r2SCAN gives Sr2CaReO6 [P21/c] (remark: the magnetic order is undecided) a largest local moment of 0.43 μB, a saturation magnetisation μ_0M_s of 0.08 T, an unsigned degree of spin polarisation at E_F of 100 % and an energetic preference for ferromagnetism over the lowest-lying alternative ordering of 2 meV per magnetic atom. r2SCAN+rVV10 predicts that Ni8Ge [I4/mmm, No. 139] has a largest local moment of 0.62 μB, a saturation magnetisation μ_0M_s of 0.50 T, an unsigned degree of spin polarisation at E_F of 50 % and an energetic preference for ferromagnetism over the lowest-lying alternative ordering of 26 meV per magnetic atom.